Computed values

zincblende zinc monoselenide (F-43m, no. 216), beryllium substitutional on zinc, neutral by HSE (remark: a lower structure may have been missed; this charge state may not be the stable one) => Be–Se distance to the 4 nearest Se neighbors 2.29 Å, Be–Se bond-stretching force constant (4 nearest Se neighbours) 2.8 eV/Å²